Computed values

Formula & System & Functional & Remark & IR intensity per cell with the field normal to the surface [km/mol] \\
\hline
α-cristobalite SiO2(101) with 4.9 single silanols per nm² & band of the Si-O stretch of OH bonded to Si (one mode per cell) at the reacting site after the step O-MoCl4* + H2S → O-MoCl3(SH)* + HCl (earlier: MoCl5 binds at O-H and loses Cl as HCl), 1.6 nm² cell & GGA-PBEsol & not checked against measurements; the product may have lower forms & 15 \\